* monoclinic PS₃Sn (space group P2₁/c): HISS calculated widest band gap in the vicinity of the Fermi level 2.702 eV, calculated highest occupied to lowest unoccupied eigenvalue gap 2.702 eV
* orthorhombic As₂GeRb₂ (space group Ibam): HSE06 calculated widest band gap in the vicinity of the Fermi level 1.600 eV, calculated highest occupied to lowest unoccupied eigenvalue gap 1.600 eV
* BeZn4Te5 (space group R3m), Bi substituting for Zn (site 3 of 4), 1 in 16: PBEsol+D3 (remark: doubtful: the moment doesn't fit the electron count, so bands are partly filled on this k-mesh) calculated widest band gap in the vicinity of the Fermi level 0.498 eV, calculated highest occupied to lowest unoccupied eigenvalue gap 0.000 eV
* monoclinic In₂N₆Sc₃Y (space group C2): HISS calculated widest band gap in the vicinity of the Fermi level 3.190 eV, calculated highest occupied to lowest unoccupied eigenvalue gap 3.190 eV
* monoclinic AsGaInP (space group P2): HSE06 calculated widest band gap in the vicinity of the Fermi level 1.187 eV, calculated highest occupied to lowest unoccupied eigenvalue gap 1.187 eV
* tetragonal BeMgO₄Zn₂ (space group I-42m), point defect Al_Mg, 1 in 4: HSE06 calculated widest band gap in the vicinity of the Fermi level 3.533 eV, calculated highest occupied to lowest unoccupied eigenvalue gap 0.000 eV
* CaAl2S2Se2 (space group Cccm), neutral Se vacancy, 56-atom cell: rev-vdW-DF2 calculated widest band gap in the vicinity of the Fermi level 2.261 eV, calculated highest occupied to lowest unoccupied eigenvalue gap 2.261 eV
* cubic AlGa₆InN₈ (space group F-43m), point defect Inᵢ×, 32-atom cell: HSE06 calculated widest band gap in the vicinity of the Fermi level 1.563 eV, calculated highest occupied to lowest unoccupied eigenvalue gap 0.000 eV